Calculated properties

1. 3C-silicon carbide (F-43m), Co at the C position, q = +1, Co relaxed off-site to a vacancy–interstitial-like geometry, no electron–phonon scattering, defect density 1e20 cm⁻³: PBEsol (partly with r2SCAN force constants) + T-matrix and Boltzmann transport (remark: the same calculation in r2SCAN missed its lab check on dopants that give free carriers; the defect's scattering is probably a little low; may not be converged in the phonon mesh; from a small supercell, whose images affect the defect strongly; rough, as a distortion around the defect is nearly unstable) phononic thermal conductivity kph at 200 K 148 W/(m·K), phononic thermal conductivity kph at 400 K 108 W/(m·K), phononic thermal conductivity kph at 600 K 84.8 W/(m·K)